Calculated properties

Calculations on calcium zinc selenide (CaZnSe2) (space group #122) with r2SCAN meta-GGA yield an E_f of -1.40 eV/atom. Calculations on YAu2Sn (space group Fm-3m) with MACE-MPA-0 (machine-learned potential) yield a volume of 22.2 Å^3/atom. Calculations on FePt3 intermetallic (space group #63) (lattice parameters set to FeIr3 values) with DFT (PBEsol) yield a density of states N(E) averaged over approximately E_F ± 0.4 eV of 1.038 states/eV per atom and a maximum local spin moment of 3.043 μB. In experiments on unstrained FePt3 (Pm-3m), the ordered moment is 3.3 μB (for Fe). Calculations on CrTi2NbN4 (space group R3m) with DFT (PBEsol) yield a density of states N(E) averaged over approximately E_F ± 0.2 eV of 0.408 states/eV per atom, a spin polarization near the Fermi level of -7.70 % and a maximum local spin moment of 2.092 μB. With r2SCAN meta-GGA, we obtain for PbCO3 (space group #59) (lattice parameters set to BaCO3 values) (remark: doubtful) a harmonic mean of the directional hole effective masses of 2.768 m₀. Calculations on Mg3RuPd2InGa2 (space group Amm2) with DFT (PBEsol) yield a volume of 16.7 Å^3/atom. Calculations on C18H8B2N4O4 (space group #2) (under 3 GPa) with r²SCAN+D3(BJ) (remark: doubtful) yield a harmonic mean of the directional hole effective masses of 0.875 m₀. With HSE06 hybrid DFT, we obtain for ZnIn4P4Te (space group R3m) a calculated E_g^dir of 1.220 eV.